Formula & Symmetry & Theory & Result \\
\hline
Rb$_3$Cl$_2$Br & P-3m1, No. 164 & SevenNet-0+D3(BJ) (machine-learned potential) & modulus of rigidity (Hill average) 8.53 GPa; isotropic Young's modulus in the Voigt–Reuss–Hill (VRH) scheme 21.29 GPa; elastic modulus C$_{11}$ 23.03 GPa; elastic modulus C$_{12}$ 6.53 GPa; elastic modulus C$_{13}$ 11.08 GPa; elastic modulus C$_{33}$ 24.52 GPa \\
ScZnAgSe$_3$ & Cm, No. 8 & MACE-MPA-0 (machine-learned potential) & modulus of rigidity (Hill average) 10.44 GPa; isotropic Young's modulus in the Voigt–Reuss–Hill (VRH) scheme 29.04 GPa; Hill-averaged Poisson ratio 0.391; longitudinal sound velocity v$_l$ (polycrystalline) 3.519 km s⁻¹; polycrystalline shear wave velocity 1.488 km s⁻¹; Debye characteristic temperature from elastic data 167.6 K \\
Mg2ZnSeTe2 & I-4m2 & PET-MAD-S 1.6 (machine-learned potential) & modulus of rigidity (Hill average) 18.19 GPa; isotropic Young's modulus in the Voigt–Reuss–Hill (VRH) scheme 47.86 GPa; elastic modulus C$_{11}$ 72.56 GPa; elastic modulus C$_{12}$ 20.19 GPa; elastic modulus C$_{13}$ 36.03 GPa; elastic modulus C$_{33}$ 58.82 GPa \\
Zn$_3$BeS$_4$ & I-42m, No. 121 & PET-OMat-S (machine-learned potential) & modulus of rigidity (Hill average) 40.12 GPa; isotropic Young's modulus in the Voigt–Reuss–Hill (VRH) scheme 102.1 GPa; total energy with respect to the P-43m structure -8.37 meV/atom; Hill-averaged Poisson ratio 0.272; longitudinal sound velocity v$_l$ (polycrystalline) 5.870 km s⁻¹; polycrystalline shear wave velocity 3.284 km s⁻¹ \\
Ga$_3$AgAs$_2$Te$_2$ & P-4m2, No. 115 & PET-OMAD-S (machine-learned potential) & modulus of rigidity (Hill average) 22.78 GPa; isotropic Young's modulus in the Voigt–Reuss–Hill (VRH) scheme 59.89 GPa; elastic modulus C$_{11}$ 88.02 GPa; elastic modulus C$_{12}$ 28.55 GPa; elastic modulus C$_{13}$ 43.07 GPa; elastic modulus C$_{33}$ 78.66 GPa \\
VRb$_2$F$_4$ & I4/mmm, No. 139 & GGA-PBEsol & modulus of rigidity (Hill average) 22.28 GPa; isotropic Young's modulus in the Voigt–Reuss–Hill (VRH) scheme 57.77 GPa; largest atomic spin magnetic moment 2.320 μB; Hill-averaged Poisson ratio 0.296; longitudinal sound velocity v$_l$ (polycrystalline) 4.271 km s⁻¹; polycrystalline shear wave velocity 2.297 km s⁻¹ \\
Ca2Zn2Sb2O & P63/mmc & PET-OMAD-S (machine-learned potential) & modulus of rigidity (Hill average) 26.61 GPa; isotropic Young's modulus in the Voigt–Reuss–Hill (VRH) scheme 69.07 GPa; elastic modulus C$_{11}$ 101.2 GPa; elastic modulus C$_{12}$ 55.03 GPa; elastic modulus C$_{13}$ 33.79 GPa; elastic modulus C$_{33}$ 76.68 GPa \\
ZnFeMn$_2$ & P4/mmm, No. 123 & MACE-MPA-0 (machine-learned potential) & modulus of rigidity (Hill average) 51.04 GPa; isotropic Young's modulus in the Voigt–Reuss–Hill (VRH) scheme 134.2 GPa; elastic modulus C$_{11}$ 232.4 GPa; elastic modulus C$_{12}$ 32.37 GPa; elastic modulus C$_{13}$ 112.9 GPa; elastic modulus C$_{33}$ 122.2 GPa \\
Ba2HFCl2 & P-4m2 & SevenNet-l3i5+D3(BJ) (machine-learned potential) & modulus of rigidity (Hill average) 16.54 GPa; isotropic Young's modulus in the Voigt–Reuss–Hill (VRH) scheme 43.51 GPa; elastic modulus C$_{11}$ 67.06 GPa; elastic modulus C$_{12}$ 23.65 GPa; elastic modulus C$_{13}$ 30.16 GPa; elastic modulus C$_{33}$ 51.61 GPa \\
Ga$_7$AsSb$_6$ & R3m, No. 160 & PET-MAD-S 1.6 (machine-learned potential) & modulus of rigidity (Hill average) 30.81 GPa; isotropic Young's modulus in the Voigt–Reuss–Hill (VRH) scheme 76.98 GPa; elastic modulus C$_{11}$ 97.04 GPa; elastic modulus C$_{12}$ 30.81 GPa; elastic modulus C$_{13}$ 24.63 GPa; elastic modulus C$_{33}$ 106.3 GPa \\
Sc4Zr2Bi2ON & I4/mmm & PET-OMat-S (machine-learned potential) & modulus of rigidity (Hill average) 27.18 GPa; isotropic Young's modulus in the Voigt–Reuss–Hill (VRH) scheme 74.06 GPa; elastic modulus C$_{11}$ 172.8 GPa; elastic modulus C$_{12}$ 65.95 GPa; elastic modulus C$_{13}$ 64.38 GPa; elastic modulus C$_{33}$ 101.0 GPa \\
ordered Mg$_{0.5}$Hg$_{0.5}$Se$_{0.25}$Te$_{0.75}$ & P3m1, No. 156 & MACE-MPA-0 (machine-learned potential) & modulus of rigidity (Hill average) 12.76 GPa; isotropic Young's modulus in the Voigt–Reuss–Hill (VRH) scheme 34.01 GPa; elastic modulus C$_{11}$ 54.00 GPa; elastic modulus C$_{12}$ 29.57 GPa; elastic modulus C$_{13}$ 20.60 GPa; elastic modulus C$_{33}$ 56.25 GPa \\